Task: estimate the r²SCAN result for an ordered alloy with Pt on 1 of 16 Mo sites in Mo [Im-3m] (neutral Mo15Pt cell of symmetry Pm-3m, in tension along [100], other stresses relaxed).
Answer: lateral strain in the [010] direction at 12.5% elongation -3.9 % and lateral strain in the [010] direction at 15% elongation -4.9 %

Task: estimate the r2SCAN+rVV10 result for one H2 molecule in MgAl2O4 in non-crystalline form (at one cell's bottleneck, in a ring of 4 Al, 1 Mg and 5 O atoms, centred 1.55 Å from the nearest atom of the undisturbed glass, closest contact H to O 1.89 Å, at the transition state) (remark: a learned potential made the glass).
Answer: QTAIM charge of the molecule -0.04 e, internuclear distance of the molecule's bond 0.741 Å, maximum atomic displacement of the glass 0.69 Å and strain energy E_strain of the host glass 0.73 eV

Task: estimate the PBEsol on HSE06 geometries result for Sn on Si's site next to interstitial Li in α-quartz SiO2 [P3221] (charge 0, spin 1/2, about C1 symmetry, nucleus: Si with 4 O at 1.59 to 1.62 Å, 3.22 Å from the atom with the most spin).
Answer: ∫(ρ↑ − ρ↓) dV over the atom's Voronoi cell 0.005 electrons

Q: What does r2SCAN ΔSCF on r2SCAN+rVV10 geometries give for a surface Pt atom (bonded to 9 Pt, and to F of the adsorbate; 0.1 Å above the adsorbate-free surface's top heavy atom; one of 2 alike) beside reacted NF3 (split into FN (on Pt) and 2 × F (on Pt)) on bare Pt(111) (coverage 0.94 per nm²) (remark: its lab check passed, but had no case like this; other products may be lower)?
A: The BE(Pt 4f7/2) relative to the Fermi edge with single-line experimental calibration is 71.50 eV, the ΔBE(Pt 4f7/2) vs. the substrate peak is 0.44 eV, the Pt 4f7/2 core-level shift excluding final-state screening, relative to the same line of the substrate is 0.37 eV and the final-state term of ΔEB(Pt 4f7/2) relative to the substrate peak is 0.07 eV.

Q: What does HSE06 on r2SCAN geometries give for an O atom (bonded to 2 Ga and 1 Zn; 2.97 Å from the defect) at interstitial H (charge -1; as H on metal; nearest metals Zn at 1.8 Å, In at 1.9 Å, Ga at 2.6 Å, Ga at 3.0 Å and In at 3.0 Å) in amorphous In-Ga-Zn oxide (In:Ga:Zn = 3:2:1) (remark: such values missed their lab check; a learned potential made the glass; usually not the lowest form at this charge)?
A: The ¹⁷O quadrupole coupling constant (C_Q) is 5.78 MHz.

Q: What does r²SCAN give for an O atom (bonded to 3 Ga; 3.61 Å from the defect) (the higher in shift of 2 such) at interstitial H (charge -1; as a hydroxyl; nearest metals Ga at 2.4 Å, Ga at 2.6 Å, Ga at 3.0 Å, Ga at 3.4 Å and Ga at 3.4 Å) in am-Ga2O3 (remark: not checked against measurements; a learned potential made the glass; metals trap two of the electrons; includes a lasting rearrangement of the glass; without the cell's charged background, about 0.2 eV higher per unit of positive charge; with the core hole its sign may differ)?
A: The O 1s XPS binding energy shift (initial-state approximation) referenced to the mean of all O sites in the defect-free film is 0.48 eV and the initial-state O 1s core-level shift (CLS) from the same atom's binding energy in the pristine structure is -0.11 eV.

Task: estimate the r²SCAN result for TiO2 [I41/amd] (anatase structure, in shear on (010) along [100], other stresses relaxed) (remark: past the first instability in r2SCAN).
Answer: strain energy at 38.5% shear strain 348.4 meV per atom and strain energy at 42% shear strain 407.8 meV per atom

Q: What does PBEsol ΔSCF on HSE06 geometries give for an O atom (bonded to 2 Si at 1.65 to 1.67 Å with an angle of 143°; 2.4 Å from the defect's centre; 0.4 Å into the Si from the interface) at interstitial H (charge 0; spin moment 1 μB; at the interface) in a stack of Si4O5N2 on (001)-oriented Si (remark: atoms' shifts narrowly missed their lab check; one small model of the interface; the mean of any spin-split line; atoms move off their sites)?
A: The O 1s binding energy shift with respect to the same atom without the defect is 0.24 eV.

Task: estimate the r2SCAN ΔSCF result for a zirconium vacancy next to hydrogen in an interstitial position (V_Zr–H_i) in zircon (ZrSiO4) (charge -1, atom: Zr with 7 O at 1.98 to 2.24 Å, 3.6 Å from the defect) (remark: such values missed their lab check, which had only other elements).
Answer: Zr 3d core-level binding energy shift from the defect-free crystal -0.46 eV, Zr 3d initial-state CLS vs. defect-free bulk -0.54 eV and core-hole screening component of the zirconium 3d XPS chemical shift vs. the defect-free crystal 0.08 eV

Q: What does HSE give for zirconium-site silicon next to zirconium-site titanium (SiZr–TiZr) in m-ZrO2 (charge -1, spin 1/2, about C1 symmetry, nucleus: Zr with 7 O at 2.06 to 2.29 Å, 3.34 Å from the atom with the most spin) (remark: hardly checked against measurements for such a metal; the isotropic part is numerically unsure by about 3 MHz; the isotropic part lacks core polarization)?
A: The smallest-magnitude principal value of the ⁹¹Zr hyperfine tensor is -5.46 MHz, the intermediate-magnitude principal value of the ⁹¹Zr hyperfine tensor is -6.30 MHz and the ⁹¹Zr principal hyperfine coupling constant of largest magnitude is -6.71 MHz.

Task: estimate the binary-encounter-Bethe (BEB) theory on G0W0 levels//ωB97X-D3(BJ) result for gaseous SiFClI (name: chlorofluoroiodosilyl radical) (remark: this method missed its lab check).
Answer: maximum total ionisation cross section by electron impact 12.3 Å²

Task: estimate the harmonic transition-state theory on RPBE//rev-vdW-DF2 result for the reaction H2* → 2 H* on Si-terminated tetragonal WSi2(112) precovered with 4.8 CH per nm² (cell cross-section 1.24 nm^2) (remark: the surface itself rearranges).
Answer: log10 of the forward rate coefficient in s⁻¹ at 200 °C 2.5, log10 of the forward rate coefficient in s⁻¹ at 300 °C 3.8, log10 of the forward rate coefficient in s⁻¹ at 400 °C 4.7, 300 °C reverse rate constant per site at unit coverages, log10(k/s⁻¹) -3.9 and log10 of the reactive sticking coefficient at 300 °C, neglecting site blocking by the layer -8.6